Bi2TeS2 (R3m) / r2SCAN+rVV10 and r2SCAN (remark: signs depend on the cell's orientation) / piezoelectric modulus e15: -0.43 C m⁻² / piezoelectric modulus e22: 0.39 C m⁻² / piezoelectric modulus e31: -0.27 C m⁻² / piezoelectric modulus e33: -0.60 C m⁻²
CsAgF3 (cesium silver fluoride) (I4/mcm) / r²SCAN / energy above the ground-state hull: 0.0 meV per atom / cohesive energy: 3.32 eV atom⁻¹ / mass per unit volume: 5.54 g cm⁻³